Relaxed structures from a DFT study of the reaction O-GeH3* + NH3 → O-GeH2(NH2)* + H2 (co-reactant's ligand exchange; following O-H* + Ge2H6 → O-GeH3* + GeH4; the grafted Ge is bonded to one O of the surface; GeH3 = germyl) on α-cristobalite SiO2(101) with 4.9 single silanols per nm²

They can include metastable forms, forms that only their symmetry keeps from distorting, and reference structures, such as a clean host or a free molecule. Many lattices were held, and may come from another functional. Learned potentials proposed many of the starting structures, and made any amorphous part.

A slab (1 Ge, 19 H, 1 N, 64 O and 32 Si atoms), relaxed in r2SCAN+rVV10 with the first 40 atoms held:
117
Lattice="12.8567 0 0 -2.0524 12.6918 0 0 0 25" pbc="T T F"
H 7.08 2.814 6
H 3.353 5.987 6
H -0.375 9.16 6
H 8.755 12.333 6
H 1.73 0.184 6.474
H 10.859 3.357 6.474
H 7.132 6.53 6.474
H 3.405 9.703 6.474
O 5.86 1.102 7.332
O 2.133 4.275 7.332
O 11.262 7.448 7.332
O 7.535 10.621 7.332
Si 6.589 2.542 7.355
Si 2.862 5.715 7.355
Si -0.866 8.888 7.355
Si 8.264 12.061 7.355
Si 2.254 0.294 7.843
O 9.266 0.518 7.774
Si 11.383 3.467 7.843
O 5.539 3.691 7.774
Si 7.656 6.64 7.843
O 1.812 6.864 7.774
Si 3.929 9.813 7.843
O 10.942 10.037 7.774
O 0 2.816 7.898
O 9.129 5.989 7.898
O 5.402 9.162 7.898
O 1.675 12.335 7.898
Si 5.232 0.017 8.345
O 2.383 1.84 8.29
Si 1.505 3.19 8.345
O 11.512 5.013 8.29
Si 10.634 6.363 8.345
O 7.785 8.186 8.29
Si 6.907 9.536 8.345
O 4.058 11.358 8.29
O 7.806 2.577 8.414
O 4.078 5.75 8.414
O 0.351 8.923 8.414
O 9.48 12.096 8.414
Si 9.109 1.721 8.851
O 10.41 2.678 8.863
Si 5.379 4.891 8.851
O 6.679 5.849 8.866
Si 1.65 8.066 8.852
O 2.955 9.019 8.869
Si 10.775 11.238 8.85
O -0.772 12.186 8.869
O 5.264 0.621 9.842
O 1.544 3.836 9.821
O 10.68 7.016 9.817
O 6.893 10.168 9.833
O 5.189 4.298 10.343
O 10.524 10.668 10.34
O 8.943 1.155 10.351
O 1.445 7.499 10.354
O 0.149 2.112 11.219
O 9.193 5.349 11.186
Si 9.994 6.755 11.246
Si 4.628 0.388 11.305
Si 0.886 3.554 11.261
O 5.457 8.549 11.32
Si 6.259 9.962 11.304
O 1.767 11.672 11.309
O 3.606 1.606 11.612
O -0.165 4.733 11.601
O 8.979 7.96 11.583
O 5.274 11.181 11.677
Si 9.434 1.391 11.878
Si 5.681 4.519 11.871
Si 1.918 7.668 11.892
Si 11.052 10.832 11.86
O -0.334 10.18 11.98
O 10.902 0.766 12.124
O 7.156 3.913 12.113
O 3.393 7.055 12.115
O 9.571 2.964 12.235
O 5.792 6.091 12.22
Si 8.699 4.316 12.34
O 2.022 9.222 12.339
O -1.653 12.387 12.28
O 5.768 0.414 12.445
Si 12.457 1.097 12.367
O 2.047 3.597 12.388
O 11.147 6.739 12.382
Si 4.933 7.447 12.386
O 7.456 9.953 12.393
Si 1.174 10.607 12.371
Si 3.372 2.739 12.745
Si -0.398 5.862 12.739
Si 8.753 9.063 12.75
O 8.374 0.661 12.833
O 4.638 3.742 12.835
O 0.876 6.857 12.833
O 10.04 10.044 12.847
Si 5.084 12.31 12.844
O -0.156 1.805 13.819
O 8.914 5.036 13.792
O 5.072 8.02 13.906
O 1.277 11.25 13.855
H 0.758 1.778 14.14
H 9.813 4.98 14.147
O 3.02 2.029 14.172
O -0.745 5.14 14.159
H 8.668 7.378 14.217
H 5.965 8.248 14.2
O 8.419 8.31 14.153
H -0.428 4.235 14.276
O 5.022 11.714 14.324
H 3.476 1.2 14.36
H 4.313 11.099 14.648
H 3.586 9.085 14.975
H 0.595 9.03 15.175
Ge 1.465 10.272 15.347
N 3.265 9.93 15.446
H 3.62 9.919 16.396
H 1.088 11.196 16.494

A slab (1 Ge, 19 H, 1 N, 64 O and 32 Si atoms), relaxed in r2SCAN+rVV10 with the first 40 atoms held:
117
Lattice="12.8567 0 0 -2.0524 12.6918 0 0 0 25" pbc="T T F"
H 7.08 2.814 6
H 3.353 5.987 6
H -0.375 9.16 6
H 8.755 12.333 6
H 1.73 0.184 6.474
H 10.859 3.357 6.474
H 7.132 6.53 6.474
H 3.405 9.703 6.474
O 5.86 1.102 7.332
O 2.133 4.275 7.332
O 11.262 7.448 7.332
O 7.535 10.621 7.332
Si 6.589 2.542 7.355
Si 2.862 5.715 7.355
Si -0.866 8.888 7.355
Si 8.264 12.061 7.355
Si 2.254 0.294 7.843
O 9.266 0.518 7.774
Si 11.383 3.467 7.843
O 5.539 3.691 7.774
Si 7.656 6.64 7.843
O 1.812 6.864 7.774
Si 3.929 9.813 7.843
O 10.942 10.037 7.774
O 0 2.816 7.898
O 9.129 5.989 7.898
O 5.402 9.162 7.898
O 1.675 12.335 7.898
Si 5.232 0.017 8.345
O 2.383 1.84 8.29
Si 1.505 3.19 8.345
O 11.512 5.013 8.29
Si 10.634 6.363 8.345
O 7.785 8.186 8.29
Si 6.907 9.536 8.345
O 4.058 11.358 8.29
O 7.806 2.577 8.414
O 4.078 5.75 8.414
O 0.351 8.923 8.414
O 9.48 12.096 8.414
Si 9.111 1.722 8.844
Si 1.646 8.063 8.847
Si 10.779 11.239 8.848
O 10.409 2.679 8.864
Si 5.377 4.893 8.855
O 6.68 5.848 8.865
O 2.951 9.018 8.87
O -0.771 12.191 8.867
O 1.558 3.851 9.813
O 10.652 7.017 9.822
O 6.907 10.15 9.842
O 5.269 0.612 9.85
O 8.957 1.132 10.338
O 1.402 7.459 10.323
O 10.561 10.67 10.341
O 5.19 4.312 10.351
O 0.176 2.124 11.198
Si 4.647 0.381 11.319
Si 0.908 3.568 11.254
O 9.205 5.376 11.251
Si 10.009 6.779 11.281
O 5.478 8.525 11.338
Si 6.292 9.921 11.318
O 1.805 11.662 11.348
O 3.635 1.596 11.648
O -0.151 4.731 11.606
O 9.015 7.992 11.653
O 5.306 11.156 11.682
Si 9.492 1.391 11.843
Si 1.946 7.612 11.836
Si -1.743 10.852 11.85
Si 5.707 4.521 11.875
O 3.417 6.971 11.964
O -0.287 10.17 11.988
O 10.954 0.755 12.095
O 7.173 3.876 12.075
O 9.607 2.961 12.182
O 2.084 9.171 12.247
O -1.57 12.412 12.245
Si 12.507 1.1 12.345
O 5.829 6.083 12.258
O 2.071 3.602 12.378
Si 8.706 4.295 12.354
O 11.195 6.756 12.381
Si 4.917 7.415 12.391
O 7.478 9.949 12.417
Si 1.238 10.544 12.37
O 5.809 0.404 12.452
Si -0.367 5.864 12.746
O 8.445 0.647 12.819
Si 3.393 2.753 12.757
O 4.669 3.738 12.845
O 0.926 6.837 12.828
Si 8.816 9.12 12.805
Si 5.137 12.326 12.787
O 10.081 10.125 12.852
O -0.129 1.798 13.804
O 8.845 4.902 13.851
O 5.033 7.951 13.904
O 1.386 11.101 13.885
H 0.781 1.776 14.137
O 3.018 2.075 14.195
H 9.737 5.084 14.174
O -0.701 5.152 14.171
H -0.426 4.232 14.273
H 4.305 8.484 14.317
O 8.689 8.49 14.289
O 5.009 11.73 14.305
H 7.952 7.891 14.446
H 3.553 1.327 14.477
H 5.859 11.633 14.746
H 0.629 8.848 15.203
H 3.878 10.374 15.181
Ge 1.525 10.073 15.342
N 3.298 9.551 15.362
H 3.57 9.176 16.267
H 1.141 11.007 16.489

A slab (1 Ge, 19 H, 1 N, 64 O and 32 Si atoms), relaxed in r2SCAN+rVV10 with the first 40 atoms held:
117
Lattice="12.8567 0 0 -2.0524 12.6918 0 0 0 25" pbc="T T F"
H 7.08 2.814 6
H 3.353 5.987 6
H -0.375 9.16 6
H 8.755 12.333 6
H 1.73 0.184 6.474
H 10.859 3.357 6.474
H 7.132 6.53 6.474
H 3.405 9.703 6.474
O 5.86 1.102 7.332
O 2.133 4.275 7.332
O 11.262 7.448 7.332
O 7.535 10.621 7.332
Si 6.589 2.542 7.355
Si 2.862 5.715 7.355
Si -0.866 8.888 7.355
Si 8.264 12.061 7.355
Si 2.254 0.294 7.843
O 9.266 0.518 7.774
Si 11.383 3.467 7.843
O 5.539 3.691 7.774
Si 7.656 6.64 7.843
O 1.812 6.864 7.774
Si 3.929 9.813 7.843
O 10.942 10.037 7.774
O 0 2.816 7.898
O 9.129 5.989 7.898
O 5.402 9.162 7.898
O 1.675 12.335 7.898
Si 5.232 0.017 8.345
O 2.383 1.84 8.29
Si 1.505 3.19 8.345
O 11.512 5.013 8.29
Si 10.634 6.363 8.345
O 7.785 8.186 8.29
Si 6.907 9.536 8.345
O 4.058 11.358 8.29
O 7.806 2.577 8.414
O 4.078 5.75 8.414
O 0.351 8.923 8.414
O 9.48 12.096 8.414
Si 10.773 11.237 8.848
Si 9.109 1.72 8.853
O 10.409 2.678 8.865
Si 5.379 4.893 8.855
O 6.681 5.849 8.866
Si 1.651 8.067 8.856
O 2.956 9.021 8.867
O -0.773 12.186 8.87
O 5.241 0.632 9.841
O 1.535 3.832 9.822
O 10.671 7.009 9.821
O 6.937 10.179 9.823
O 10.502 10.652 10.327
O 8.945 1.145 10.354
O 5.192 4.327 10.358
O 1.463 7.51 10.363
O 0.131 2.122 11.235
O 9.217 5.321 11.209
O 5.489 8.5 11.227
Si 4.6 0.394 11.305
Si 0.884 3.557 11.268
Si 9.998 6.74 11.255
Si 6.276 9.916 11.264
O 1.764 11.667 11.296
O -0.16 4.747 11.605
O 8.967 7.933 11.596
O 5.257 11.118 11.614
O 3.597 1.607 11.66
Si 11.048 10.816 11.839
Si 9.435 1.359 11.886
Si 5.673 4.529 11.894
Si 1.93 7.697 11.904
O -0.343 10.156 11.931
O 10.905 0.751 12.149
O 7.151 3.923 12.13
O 3.411 7.101 12.137
O -1.652 12.371 12.245
O 9.536 2.924 12.27
O 5.787 6.095 12.285
O 2.025 9.251 12.344
O 5.785 0.41 12.413
Si 12.467 1.082 12.376
O 2.043 3.601 12.39
Si 8.698 4.299 12.362
O 11.154 6.749 12.388
Si 4.958 7.476 12.374
O 7.437 9.932 12.391
Si 1.147 10.611 12.365
Si -0.384 5.88 12.742
Si 8.748 9.054 12.746
O 8.377 0.576 12.825
Si 3.358 2.743 12.8
O 0.89 6.873 12.834
O 10.031 10.036 12.833
Si 5.068 12.255 12.751
O 4.637 3.741 12.85
O -0.122 1.749 13.839
O 8.927 5.008 13.816
O 5.178 8.191 13.829
O 1.13 11.304 13.809
H 0.804 1.744 14.133
O 2.991 2.101 14.233
H 9.836 4.959 14.151
O -0.742 5.17 14.166
H 6.087 8.159 14.164
O 8.395 8.324 14.161
O 4.849 11.561 14.209
H -0.335 4.314 14.345
H 8.723 7.423 14.28
H 4.977 10.605 14.258
H 3.596 1.447 14.684
H 5.509 0.258 15.382
Ge 1.742 11.282 15.466
N 4.528 0.275 15.649
H 2.73 10.13 15.591
H 0.532 11.205 16.388
H 4.469 0.619 16.602

A slab (1 Ge, 19 H, 1 N, 64 O and 32 Si atoms), relaxed in r2SCAN+rVV10 with the first 40 atoms held:
117
Lattice="12.8567 0 0 -2.0524 12.6918 0 0 0 25" pbc="T T F"
H 7.08 2.814 6
H 3.353 5.987 6
H -0.375 9.16 6
H 8.755 12.333 6
H 1.73 0.184 6.474
H 10.859 3.357 6.474
H 7.132 6.53 6.474
H 3.405 9.703 6.474
O 5.86 1.102 7.332
O 2.133 4.275 7.332
O 11.262 7.448 7.332
O 7.535 10.621 7.332
Si 6.589 2.542 7.355
Si 2.862 5.715 7.355
Si -0.866 8.888 7.355
Si 8.264 12.061 7.355
Si 2.254 0.294 7.843
O 9.266 0.518 7.774
Si 11.383 3.467 7.843
O 5.539 3.691 7.774
Si 7.656 6.64 7.843
O 1.812 6.864 7.774
Si 3.929 9.813 7.843
O 10.942 10.037 7.774
O 0 2.816 7.898
O 9.129 5.989 7.898
O 5.402 9.162 7.898
O 1.675 12.335 7.898
Si 5.232 0.017 8.345
O 2.383 1.84 8.29
Si 1.505 3.19 8.345
O 11.512 5.013 8.29
Si 10.634 6.363 8.345
O 7.785 8.186 8.29
Si 6.907 9.536 8.345
O 4.058 11.358 8.29
O 7.806 2.577 8.414
O 4.078 5.75 8.414
O 0.351 8.923 8.414
O 9.48 12.096 8.414
Si 10.773 11.237 8.848
Si 9.109 1.72 8.853
O 10.409 2.678 8.865
Si 5.379 4.893 8.855
O 6.681 5.849 8.866
Si 1.651 8.067 8.856
O 2.956 9.02 8.867
O -0.773 12.185 8.869
O 5.242 0.633 9.841
O 1.534 3.83 9.824
O 10.673 7.01 9.82
O 6.938 10.177 9.823
O 10.498 10.652 10.326
O 8.944 1.149 10.356
O 5.191 4.33 10.359
O 1.462 7.509 10.363
O 0.131 2.117 11.238
O 9.222 5.315 11.201
O 5.487 8.496 11.224
Si 4.597 0.39 11.303
Si 0.883 3.553 11.27
Si 9.997 6.736 11.251
Si 6.275 9.912 11.263
O 1.758 11.664 11.283
O -0.161 4.742 11.608
O 8.961 7.925 11.591
O 5.256 11.114 11.611
O 3.597 1.604 11.66
Si 11.041 10.812 11.84
Si 9.43 1.36 11.889
Si 5.67 4.53 11.896
Si 1.927 7.698 11.904
O -0.348 10.154 11.93
O 7.15 3.928 12.13
O 3.408 7.103 12.14
O 10.9 0.754 12.152
O 9.53 2.924 12.281
O 5.782 6.095 12.291
O 2.021 9.252 12.343
O -1.661 12.366 12.25
O 5.779 0.398 12.414
Si 12.463 1.08 12.379
O 2.043 3.597 12.392
Si 8.697 4.302 12.36
O 11.152 6.748 12.385
Si 4.955 7.477 12.375
O 7.435 9.925 12.391
Si 1.142 10.612 12.357
Si -0.387 5.878 12.742
Si 8.744 9.043 12.745
O 8.371 0.574 12.824
Si 3.358 2.739 12.801
O 0.886 6.872 12.833
O 10.026 10.026 12.832
Si 5.066 12.248 12.751
O 4.636 3.738 12.85
O -0.124 1.748 13.841
O 8.926 5.026 13.809
O 5.175 8.199 13.826
O 1.131 11.315 13.796
H 0.802 1.742 14.136
H 9.834 4.98 14.145
O 2.995 2.097 14.234
O -0.748 5.171 14.167
H 8.69 7.389 14.249
H 6.084 8.171 14.16
O 8.394 8.304 14.155
H 4.959 10.59 14.247
O 4.856 11.55 14.208
H -0.349 4.311 14.343
H 3.603 1.444 14.686
H 5.511 0.25 15.363
Ge 1.732 11.289 15.455
N 4.532 0.276 15.637
H 2.709 10.128 15.588
H 0.518 11.224 16.373
H 4.483 0.62 16.591
